LAK on r²SCAN geometries predicts that an O atom (bonded to 4 In at 2.10 to 2.27 Å) in amorphous 4:1:1 indium-gallium-zinc oxide (non-defective cell, melt-quench realization 3) (remark: such values missed their lab check; a learned potential made the glass) has a C_Q (e²qQ/h) of ¹⁷O of 1.42 MHz.